{"formula": "Ga3 Pt1 Zr4", "sg": "No. 25", "case": "point defect Pd_Pt, 1 out of 4", "xc": "r2SCAN", "density of states within about 0.4 eV of the Fermi energy [states/eV per atom]": 0.653}
{"formula": "1T-HfTe₂", "case": "point defect Pd_Hf, 1 out of 9", "xc": "r2SCAN", "density of states within about 0.4 eV of the Fermi energy [states/eV per atom]": 0.291}
{"formula": "infinite-layer SrCuO₂", "case": "point defect Al_Cu, dopant: Al, 8.33%", "xc": "r2SCAN", "density of states within about 0.4 eV of the Fermi energy [states/eV per atom]": 0.164}
{"formula": "AgAl", "sg": "Pmmn", "case": "neutral Ag vacancy, 32-atom cell", "xc": "WC", "density of states within about 0.4 eV of the Fermi energy [states/eV per atom]": 0.270}
{"formula": "Au6 Sn1 Zn8", "sg": "No. 148", "case": "point defect Ni_Zn (6-fold site), 1 out of 16", "xc": "vdW-DF", "density of states within about 0.4 eV of the Fermi energy [states/eV per atom]": 0.315}
{"formula": "Ca1 Fe4 O12 Sr3", "sg": "No. 123", "case": "point defect Cu_Fe, 1 out of 8", "xc": "PBEsol", "density of states within about 0.4 eV of the Fermi energy [states/eV per atom]": 0.238, "spin polarisation of the electronic states near the Fermi level [%]": -28.41, "net μ_spin per cell [μB]": 23.68, "maximum spin magnetic moment on a single atom [μB]": 2.694}
{"formula": "Ba2AgO3", "sg": "Immm", "xc": "r2SCAN+SOC", "density of states within about 0.4 eV of the Fermi energy [states/eV per atom]": 0.115}
{"formula": "Co1 Ir2 Ni1", "sg": "No. 123", "xc": "r2SCAN", "density of states within about 0.4 eV of the Fermi energy [states/eV per atom]": 1.066, "spin polarisation of the electronic states near the Fermi level [%]": 5.75, "maximum spin magnetic moment on a single atom [μB]": 2.159}